Calculated properties

Compound; Symmetry; Case; Method; Remark; Result
H/Ge(110) at a coverage of one H on every top-layer Ge atom; -; etch step (*Ge)(*GeH)2GeI + HI(g) → (*GeH)2GeI2 + *GeH (HI breaking the Ge-Ge back bond), 1.36 nm² cell; r²SCAN+rVV10; its k-points omit Γ, so the gap may be too wide; "HOMO level of the slab before the etch step (E_vac = 0) -5.19 eV; LUMO level of the slab before the etch step (E_vac = 0) -3.13 eV"
reaction Ni(EtCp)2(g) + 4 SiH2I2(g) → NiSi2(s) + 2 cyclo[C(CHCH3)CHCHCHCH](g) + 2 SiI4(g) + 5 H2(g); -; -; optB88-vdW//rev-vdW-DF2; this method missed its lab check, putting depositions too far uphill; "ΔE_elec of reaction 0.25 eV; Gibbs free energy of reaction at 200 °C and 1 bar partial pressure of each gas -2.16 eV; Gibbs free energy of reaction at 300 °C and 1 bar partial pressure of each gas -2.57 eV; Gibbs free energy of reaction at 400 °C and 1 bar partial pressure of each gas -3.00 eV"
glassy In₂O₃; -; "O atom (bonded to 3 In; to 4 In without the defect; 3.48 Å from the defect) at interstitial H (charge +1; as a hydroxyl; nearest metals In at 2.4 Å, In at 2.7 Å, In at 2.7 Å, In at 2.8 Å and In at 2.8 Å)"; r²SCAN; "such values missed their lab check; a learned potential made the glass"; "¹⁷O QCC (C_Q) -2.73 MHz; η (EFG) 0.54"
substitutional carbon (C_O) with additional hydrogen near the a-HfO₂/a-InGaZn₄O₇ heterointerface; -; 0.2 Å into the amorphous HfO2 from interface 1; TASK; "one site in one model; a metastable level in HSE06; the glass itself may hold the carrier; its depth differs with its charge; the same calculation in HSE06 missed its lab check"; defect level (0/-1) above E_V of a-InGaZn₄O₇ 1.37 eV
dissociation of adsorbed (CH₃)₃CNH₂ into adsorbed CH₃C(CH₂)(CH₃)NH₂ and H on CO-precovered Rh(111) (7.9 CO per nm²); -; 1.01 nm² cell; harmonic transition-state theory on rev-vdW-DF2; "this method missed its lab check on clean surfaces' barriers; may be too fast, as any rise to the separated fragments isn't counted"; "log10 of the rate constant of the forward reaction in s⁻¹ at 200 °C 6.5; log10 of the rate constant of the forward reaction in s⁻¹ at 300 °C 7.6; log10 of the rate constant of the forward reaction in s⁻¹ at 400 °C 8.3"
one Sn atom on a free-standing 1H-MoTe₂ sheet with an isolated Mo vacancy; -; at the transition state for passing through; r²SCAN+rVV10; -; "atom–sheet distance, measured from the sheet's mid-plane 2.02 Å; electrons lost by Sn according to Bader charge analysis 0.57 e; μ_Sn (Hirshfeld) 0.24 μB; net spin moment 0.0 μB; nearest-neighbor Sn–Te distance 2.67 Å; E_def(sheet) 1.68 eV"
bare CaO(100); -; reaction Ca(tfac)2* + 2 H* (on O) → Ca vacancy holding 2 H + Ca(tfac)2(g) (tfac = trifluoroacetylacetonate) at a top Ca atom (originally bonded to 5 O), 1.37 nm² cell; HSE06-D3(BJ)//r²SCAN+rVV10; not checked against measurements; desorption energy (E_des) of the etch product 4.77 eV
wurtzite-structure Zn₀.₆₇Mg₀.₃₃O with 4.17% cation-site occupancy by zirconium and 4.17% charge-compensating metal-site vacancies; -; stress-free, one quasi-random Zn28Mg16Zr2O48 cell, lowest unconstrained path found for polarization reversal in 48 formula units; r²SCAN+rVV10; not checked against measurements; polarisation switching barrier 14.9 meV per formula unit
zinc-blende aluminum arsenide; -; chromium at the aluminum position, charge -1, 4 unpaired electrons, no free-carrier scattering, 1e20 defects/cm³; r²SCAN + T-matrix and Boltzmann transport; "this method missed its lab check on dopants that give free carriers; leaves out scattering by the defect's spin or reorientation"; κ_lat at room temperature with the defects modeled as pure mass disorder 79.7 W/m-K
Au(111) (clean surface); -; "Cl atom (in Cl4Mo; bonded to Mo; Cl-Mo 2.31 Å) of the adsorbed product of the step MoCl5 → MoCl4* + Cl*, coverage 0.86 per nm²"; PBEsol ΔSCF on r²SCAN+rVV10 geometries; "not checked against measurements; the real surface's full reconstruction is left out; the product may have lower forms"; BE(Cl 2p3/2) + Φ(adsorbate-free surface) − BE(Cl 2p3/2, Cl bonded to H in HCl gas) -4.16 eV
layered hexagonal (held flat) GaN with Zn on 37.5% of the cation sites and W on 12.5% of the cation sites; -; stress-free, one quasi-random Ga24Zn18W6N48 cell; HSE06 on r²SCAN+rVV10 geometries; "this method missed its lab check; an electronic state is unsure; a structure has almost no gap, so the k-mesh may be too coarse"; computed band-gap energy (counting any defect levels) 0.45 eV
clean monoclinic ZrO₂(1̄11) surface; -; "top Zr atom (originally bonded to 6 O) carrying 3 tfac (the surface has 3 H on its O atoms; tfac = trifluoroacetylacetonate), 1.33 nm² cell"; r²SCAN+rVV10; "a state may be metastable; crowded by its periodic images"; "Δz of the Zr atom (positive outward) 1.48 Å; number of bonds still linking the Zr atom to the surface 3"
bare cubic TaN(100), distorted; -; "surface Ta atom (bonded to 5 N and H; 0.7 Å below the adsorbate-free surface's top heavy atom) beside intact adsorbed Ta(NMe2)5, coverage 0.65 per nm²"; r²SCAN on r²SCAN+rVV10 geometries; "the thin slab distorts; the surface is metastable, as it has a lower form; partly dissociated, with a bond stretched by over 18%"; "net Bader charge of the tantalum atom in the ground state 1.76 e; net Bader charge of the core-ionized tantalum atom, core-hole charge included 1.27 e"
otherwise clean InN(112̄0) surface; -; "reaction NH2* → NH* + H* (decomposition of an adsorbed fragment; the group's H moves to a surface N atom that is three or more bonds from its site, and its N atom bonds to a surface In atom that is two bonds from its site) at two bonded surface atoms (In-NH2 and N-H), 1.40 nm² cell"; HSE06-D3(BJ)//r²SCAN+rVV10; not checked against measurements; reaction energy (negative = exothermic) 0.86 eV
glassy Ga₂O₃; -; "O atom (bonded to 4 Ga; 2.93 Å from the defect) at interstitial H (charge +1; as a hydroxyl; nearest metals Ga at 2.5 Å, Ga at 2.5 Å, Ga at 2.6 Å, Ga at 2.8 Å and Ga at 2.8 Å)"; r²SCAN; "such values missed their lab check; a learned potential made the glass"; "¹⁷O QCC (C_Q) -1.90 MHz; η (EFG) 0.53"
ruthenium aluminide; Pm3̄m, No. 221; H-O interstitial pair, CsCl type structure, 108-site supercell, 2.65 Å apart, sharing 1 host neighbour, H beside 2 Ru and 2 Al, O beside 2 Al and 2 Ru; RPBE on rescaled r²SCAN geometries; not checked against measurements; binding energy (positive for attraction) -0.032 eV